At the PBEsol level, PtCu2Al2 in P3m1 shows a volume of 14.5 Å³/atom.